Q: What does PBE give for RuCoNiAl6 [P3m1]?
A: The E_f is -0.35 eV atom⁻¹.